SnSiSSe3, sheet, on the lattice of SnGeSSe3
functional: HSE06 hybrid DFT
remark: doubtful: this k-mesh is coarse for a metal
electron affinity (EA): 5.55 eV

ordered SnS1.25Se0.75, free-standing 2D crystal
functional: PBEsol+D3
remark: doubtful
electron affinity (EA): 5.25 eV

BiNbS2Se2, sheet
functional: DFT (PBE)
electron affinity (EA): 5.28 eV

GeSe, free-standing 2D crystal
functional: HSE06 hybrid DFT
electron affinity (EA): 3.18 eV

WTe2, free-standing 2D crystal, +3% uniaxial strain along a shortest lattice vector, other dimensions held
functional: DFT (PBE)
electron affinity (EA): 3.83 eV

Bi2SSeTe, free-standing 2D crystal
functional: r2SCAN meta-GGA
remark: doubtful
electron affinity (EA): 4.62 eV

As, free-standing 2D crystal, +1% biaxial strain in its plane
functional: DFT (PBEsol)
electron affinity (EA): 3.99 eV

BiSbSeTe2, free-standing 2D crystal
functional: rSCAN
remark: doubtful
electron affinity (EA): 4.57 eV

Bi2S3, free-standing 2D crystal
functional: SCAN
electron affinity (EA): 5.30 eV

WMoS2Se2, free-standing 2D crystal, +1.6% biaxial strain in its plane
functional: DFT (PBEsol)
remark: doubtful
electron affinity (EA): 4.01 eV

Bi3SbSe2Te4, free-standing 2D crystal
functional: PBE0@PBE
remark: doubtful
electron affinity (EA): 4.26 eV

BiSbSe3, sheet, +1.5% biaxial strain in its plane
functional: DFT-LDA
electron affinity (EA): 5.46 eV

In2GaSe2S, sheet, +0.75% uniaxial strain along a shortest lattice vector
functional: HSE06@PBE
electron affinity (EA): 4.12 eV

Sn3SeS5, sheet
functional: MS2
remark: doubtful
electron affinity (EA): 4.95 eV

ZrS2, free-standing 2D crystal, +2% uniaxial strain along a shortest lattice vector
functional: r2SCAN meta-GGA
electron affinity (EA): 5.20 eV

SnS, free-standing 2D crystal, +3.2% uniaxial strain along a shortest lattice vector, other dimensions held
functional: HSE06 hybrid DFT
remark: doubtful: the k-points may have missed a band edge, or a crossing of bands
electron affinity (EA): 3.10 eV

Ge2PBr, free-standing 2D crystal, +2.4% uniaxial strain along a shortest lattice vector
functional: DFT-LDA
electron affinity (EA): 4.91 eV

PbZrBr6, free-standing 2D crystal, +3% biaxial strain in its plane
functional: DFT (PBEsol)
electron affinity (EA): 4.27 eV

ordered PbS0.5Se0.5, free-standing 2D crystal
functional: DFT (PBEsol)
remark: doubtful
electron affinity (EA): 3.16 eV

HfSnS2Se2, free-standing 2D crystal
functional: HSE06 hybrid DFT
remark: doubtful
electron affinity (EA): 6.11 eV

HfSeTe, sheet, +1% biaxial strain in its plane
functional: DFT (PBE)
electron affinity (EA): 4.72 eV

CrOCl, free-standing 2D crystal, +2.4% biaxial strain in its plane
functional: revPBE
electron affinity (EA): 4.83 eV

Li3AlGa2S6, free-standing 2D crystal
functional: HSE06 hybrid DFT
electron affinity (EA): 3.83 eV

WSe2, free-standing 2D crystal
functional: DFT (PBE)
electron affinity (EA): 3.51 eV

ordered SnS1.5Te0.5, free-standing 2D crystal
functional: HSE06 hybrid DFT
remark: doubtful: the cells may differ in a second way, such as a distortion that only some of them made, so their differences needn't come from the stated change
electron affinity (EA): 5.13 eV

MoSSe, free-standing 2D crystal, +1.6% uniaxial strain in its plane, at right angles to a shortest lattice vector
functional: DFT-LDA
remark: doubtful
electron affinity (EA): 4.57 eV

ordered Hf0.5Zr0.5Se2, free-standing 2D crystal, -3% uniaxial strain along a shortest lattice vector
functional: HSE06 hybrid DFT
electron affinity (EA): 4.97 eV

H3OCl, sheet
functional: rSCAN
electron affinity (EA): 1.78 eV

GaSe, free-standing 2D crystal
functional: DFT (PBEsol)
electron affinity (EA): 3.78 eV

TiSe2, free-standing 2D crystal
functional: DFT (PBEsol)
electron affinity (EA): 5.66 eV

PtS2, free-standing 2D crystal
functional: DFT (PBEsol)
electron affinity (EA): 4.60 eV

SnScSbTe4, free-standing 2D crystal
functional: DFT (PBEsol)
remark: doubtful
electron affinity (EA): 4.93 eV